NbSe2(0001) deposited on trigonal La2O3(0001) | r2SCAN+rVV10 (remark: this method failed a lab check: work of separation) | work of separation per unit area 0.40 J/m^2
interface between Tl(0001) and ScB2(10−11) (aluminium diboride type) | r2SCAN+rVV10 | interface separation energy 1.34 J/m^2 | metal–substrate work of adhesion Wa (not exceeding 2σ_metal) 0.94 J/m^2 | contact angle θ 0 ° | interlayer distance at the interface 2.46 Å